Calculated properties

Within r2SCAN, the (01-12) face of Ba2Cu2IrO6 in R-3m (outermost layer BaO, subsurface Cu) is found to have an outer atoms move out from slab middle (Ba) of -0.25 Å and an outer atoms move out from slab middle (O) of -0.11 Å.

The (110) face of B2 PdBe (outermost layer PdBe, subsurface PdBe) was studied in r2SCAN, where its outer atoms move out from slab middle (Pd) equals -0.04 Å and its outer atoms move out from slab middle (Be) equals -0.01 Å.

Within r2SCAN, the (100) face of CaZnO2 in Pna2_1 (outermost layer CaO, subsurface Zn) is found to have an outer atoms move out from slab middle (O) of -0.07 Å and an outer atoms move out from slab middle (Ca) of 0.07 Å.

The (10-2) face of monoclinic MnSb2S4 (outermost layer Sb, subsurface S, S, S and S) was studied in r²SCAN+rVV10, where its outer atoms move out from slab middle (Sb) equals -0.07 Å.

The (011) surface of PrYbSe3 in Cmcm (ending in Se over Se, Se and Pr2Yb2) was studied in r²SCAN+rVV10, where its outer atoms move out from slab middle (Se) equals -0.23 Å.

The (100) face of GdCuAs2 in P4/nmm (outermost layer GdCuAs2, subsurface GdCuAs2) was studied in r2SCAN, where its outer atoms move out from slab middle (Gd) equals -0.18 Å and its outer atoms move out from slab middle (Cu) equals -0.36 Å.

The (010) face of NbCo2B in P2_1/c (outermost layer 2 Co, subsurface NbB) was studied in r2SCAN, where its outer atoms move out from slab middle (Co) equals -0.09 Å.

Within r2SCAN, the (11-20) face of Cs3(B12H12)Cl in R-3m (outermost layer a half layer of Cs, subsurface 2 H) is found to have an outer atoms move out from slab middle (Cs) of -0.32 Å.

The (01-12) face of Ca2Hf7O16 in R-3 (outermost layer O, subsurface O, O, Hf and Ca) was studied in r2SCAN, where its outer atoms move out from slab middle (O) equals 0.04 Å.

Within r²SCAN+rVV10, the (20-1) face of Zr2TiSe6 in C2/m (outermost layer 3 Se, subsurface Zr2Ti) is found to have an outer atoms move out from slab middle (Se) of 0.01 Å.

Within r2SCAN, the (001) face of CaYCuS3 in Cmcm (outermost layer a half layer of CaCuS, subsurface S) is found to have an outer atoms move out from slab middle (Ca) of -0.80 Å, an outer atoms move out from slab middle (S) of -0.01 Å and an outer atoms move out from slab middle (Cu) of -0.33 Å.

Within r²SCAN+rVV10, the (001) face of Au3Sn2Sb2 in C2/m (outermost layer Sb, subsurface Au) is found to have an outer atoms move out from slab middle (Sb) of -0.61 Å.

The (110) surface of NH4LiSO4 in Pna21 (ending in O over 2 H) was studied in r2SCAN, where its outer atoms move out from slab middle (O) equals -0.27 Å.

The (110) face of MgCu2-type GdAl2 (outermost layer a half layer of Al, subsurface GdAl) was studied in r2SCAN, where its outer atoms move out from slab middle (Al) equals -0.21 Å.

The (100) face of ε-FeSi-type nickel monosilicide (outermost layer NiSi, subsurface NiSi) was studied in r2SCAN, where its outer atoms move out from slab middle (Si) equals 0.02 Å and its outer atoms move out from slab middle (Ni) equals -0.23 Å.

The (11-20) surface of La2CoFeO6 in R-3 (ending in 2 O over O) was studied in r²SCAN+U, where its outer atoms move out from slab middle (O) equals -0.23 Å.

The (001) face of Os4Al13 in C2/m (outermost layer a half layer of Al, subsurface Al and Al) was studied in r2SCAN, where its outer atoms move out from slab middle (Al) equals -0.07 Å.

Within r2SCAN, the (11-1) face of MgWO4 (magnesium tungstate) in P2/c (outermost layer O, subsurface O and MgWO2) is found to have an outer atoms move out from slab middle (O) of 0.44 Å.

The (101) face of Sr2MnSb2 in Pnma (outermost layer 2 Sr, subsurface 2 Mn, 2 Sr, Sb, 2 Sb, 2 Sr, 2 Sb, Sr2Sb2, SrSb2 and MnSb3) was studied in r²SCAN+rVV10, where its outer atoms move out from slab middle (Sr) equals -0.44 Å.

Within r2SCAN, the (100) face of Nb6MoMn in I4/mmm (outermost layer Nb6MoMn, subsurface Nb6MoMn) is found to have an outer atoms move out from slab middle (Nb) of -0.04 Å, an outer atoms move out from slab middle (Mo) of -0.19 Å and an outer atoms move out from slab middle (Mn) of -0.06 Å.

The (100) face of Sc4GeS3 in I4/mmm (outermost layer Sc4GeS3, subsurface Sc4GeS3) was studied in r2SCAN, where its outer atoms move out from slab middle (Sc) equals -0.17 Å, its outer atoms move out from slab middle (Ge) equals 0.29 Å and its outer atoms move out from slab middle (S) equals 0.05 Å.

Within r2SCAN, the (103) face of alpha-zinc diphosphide in P4_32_12 (outermost layer P, subsurface Zn) is found to have an outer atoms move out from slab middle (P) of 0.24 Å.

Within r2SCAN, the (100) face of Fe11Si in Cmmm (outermost layer Fe11Si, subsurface Fe11Si) is found to have an outer atoms move out from slab middle (Fe) of -0.01 Å and an outer atoms move out from slab middle (Si) of -0.01 Å.

Within r²SCAN+rVV10, the (100) face of Cs2TlBr5 in Pnma (outermost layer a half layer of Cs, subsurface Cs, 3 Br, 3 Br, a half layer of Cs and Tl) is found to have an outer atoms move out from slab middle (Cs) of -0.29 Å.

The (110) face of rock-salt strontium selenide (outermost layer SrSe, subsurface SrSe) was studied in r²SCAN+rVV10, where its outer atoms move out from slab middle (Sr) equals -0.16 Å and its outer atoms move out from slab middle (Se) equals 0.00 Å.

Within r2SCAN, the (110) surface of DyFe4Al8 in I4/mmm (ending in half a plane of Fe over 2 Al) is found to have an outer atoms move out from slab middle (Fe) of -0.15 Å.

Within r2SCAN, the (10-1) face of Mg4Ag2In5 in P2/m (outermost layer In, subsurface Mg) is found to have an outer atoms move out from slab middle (In) of 0.09 Å.

The (001) face of LaFe2AsN in Cmcm (outermost layer a half layer of LaAs, subsurface Fe) was studied in r2SCAN, where its outer atoms move out from slab middle (La) equals -0.24 Å and its outer atoms move out from slab middle (As) equals -0.06 Å.

Within r2SCAN, the (100) face of Li2AgSn in F-43m (outermost layer a half layer of LiAg, subsurface LiSn) is found to have an outer atoms move out from slab middle (Li) of 0.03 Å and an outer atoms move out from slab middle (Ag) of -0.44 Å.

The (100) face of CsSCN (cesium thiocyanate) in Pnma (outermost layer S, subsurface CsC) was studied in r²SCAN+rVV10, where its outer atoms move out from slab middle (S) equals -0.04 Å.

The (101) face of zircon-type yttrium phosphate (outermost layer Y, subsurface 2 O) was studied in r2SCAN, where its outer atoms move out from slab middle (Y) equals -0.28 Å.

The (111) face of HfRh in Pm-3m (outermost layer a half layer of Rh, subsurface Hf) was studied in r2SCAN, where its outer atoms move out from slab middle (Rh) equals -0.39 Å.